gaseous YPhCl2, name: dichloro(phenyl)yttrium / ωB97X-D3(BJ) / Y-C distance (center to ligand) 2.270 Å / Y-Cl distance (center to ligand) 2.453 Å / C-Y-Cl angle 118 degrees / Cl-Y-Cl angle 124 degrees